Calculated properties

ScTiO (110) surface in P4/nmm, 6.6-Å-thick slab | DFT (LDA) | WF: 2.75 eV
Nb7Ir6 in R-3m, (10-11) surface, 13.4 Å film | DFT-r2SCAN | mean nearest-neighbour distance: 2.637 angstrom | height difference between the highest and lowest nuclei in the film: 12.79 angstrom | minimum distance between any two atoms: 2.552 angstrom
CsAlTe2 (100) surface in I4/mcm, 4.5-Å-thick slab | PET-OMAD-S (machine-learned potential) | surface energy σ: 0.18 J/m^2
Ag5Sn in C2/m | TPSS | reflectance (589 nm): 74.73 % | real part of the complex refractive index at 589 nm: 1.488 | absorption index k at 589 nm: 4.167 | real part of the complex refractive index at 193 nm: 1.070 | absorption index k at 193 nm: 1.456
scandium monoarsenide, slab model of the (001) surface, thickness ~14 Å, Lu replacing the outermost Sc atoms | DFT-HSE06 (remark: doubtful) | WF: 4.11 eV
Hf2Zr2VSe10 in C2/m, 2D sheet, 1-layer | HSE06+D3(BJ) | magnetic moment: 0.07 μ_B/atom
Pt2NiCu3 in C2/m | DFT-r2SCAN | unit-cell edge length a: 8.603 angstrom | lattice parameter b: 2.674 angstrom | unit cell dimension c: 7.267 angstrom | crystal density: 13.92 g/cc | mean nearest-neighbour distance: 2.549 angstrom | β angle of the conventional unit cell: 114.1 degrees
CsInF3 in R-3 | DFT-r2SCAN | atomic volume: 20.7 Å³ per atom
Cs2VF4 in I4/mmm, O substituting for F (next to 1 V), 1 in 20 | r2SCAN+rVV10 (remark: not the ground state; doubtful: the run may have ended in a false, metastable or unconverged electronic or spin state) | ΔE_sub: 1.71 eV
Ga8Se3S5 in P3m1, neutral vacancy on the Se sublattice (site 2 of 3), periodic cell with 48 atoms | HSE06+D3 | mean outward displacement of first-shell atoms from the defect site: -0.346 angstrom | maximum host-atom displacement: 0.350 angstrom
SrYF5 in C2/m | DFT-HSE06 | calculated energy band gap: 8.49 eV
Ca3Y3AgS8 in R-3m, neutral vacancy on the S sublattice (6-fold site), relative to the pure elements, supercell of 30 atoms | r2SCAN+rVV10 | E_f: 5.45 eV
W2MoGe2Si4 in I4mm | SevenNet-l3i5 (machine-learned potential) | formation energy from the elements: -0.26 eV per atom
CaLa2Zn in P4/mmm, neutral interstitial La, relative to the pure elements, supercell of 32 atoms | AM05 (remark: doubtful: it includes the strain energy of another functional's geometry) | E_f: 1.33 eV
Hf2ZrTaS8 in P2/m | GAM | density of electronic states g(E) within roughly 0.4 eV on either side of the Fermi level: 0.294 states/eV per atom
Ag2TeO3 in P21/c, (001) surface, 3.6 Å film | MS1 | CBM depth below vacuum: 2.64 eV